Computed values

Stillinger-Weber (force field) run on Hg2Zn3SSe4 (R3m), +1.2% biaxial strain in the (11-20) plane finished: volume per atom = 24.6 Å³ per atom
MACE-MPA-0+D3(BJ) (machine-learned potential) run on Ca2O2BrCl (C2/m) finished: volume per atom = 20.6 Å³ per atom
r2SCAN+rVV10 run on AlSiTe (C2/m) finished: volume per atom = 27.1 Å³ per atom
MS-B86bl run on Sc2BiSe (R-3m) finished: volume per atom = 23.8 Å³ per atom